DFT results

| formula | system | functional | zero-point energy [eV] | lowest harmonic wavenumber [cm-1] | highest harmonic wavenumber [cm-1] |
|---|---|---|---|---|---|
| gaseous TaF4(OH)⁻ | doublet, anion of: tetrafluoro(hydroxo)tantalum | ωB97X-D3(BJ) | 0.576 | 63 | 3754 |